Simulation summary

BiInSe₂ in P2₁/m, orbitals: Bi In Se by r2SCAN+rVV10 => monolayer CBM Se(p) fraction 10 %